{"formula": "AlCpCl adsorbed on Al-terminated Al3Ta(110)", "xc": "rev-vdW-DF2", "shortest interfacial Al–Ta bond, adsorbate Al to surface Ta [Å]": 2.61, "shortest bond from adsorbate Al to surface Al [Å]": 2.84, "shortest interfacial Cl–Al bond, adsorbate Cl to surface Al [Å]": 2.47, "longest Al-C bond length in the adsorbate [Å]": 2.44, "longest C–C bond in the adsorbed species [Å]": 1.45, "Al–Cl bond length in the adsorbate [Å]": 2.32}